First-principles data

Within r2SCAN meta-GGA, a dilute Cu solute in Fe3Co4Zn (P4/mmm) is found to have a Cu–vacancy binding energy of 0.07 eV.